formula  case  functional  remark  ⁶⁹Ga isotropic hyperfine coupling [MHz]  axial hyperfine coupling constant b of ⁶⁹Ga (with A∥ = a + 2b) [MHz]
alpha-GaN  oxygen–manganese defect pair (O(N)–Mn(Ga)), charge +1, spin 2, about Cs symmetry, nucleus: Ga with 4 N at 1.94 to 1.97 Å, 3.18 Å from the atom with the most spin, mean of 2 alike  PBEsol on HSE06 geometries  the isotropic part lacks core polarization  19.8  1.47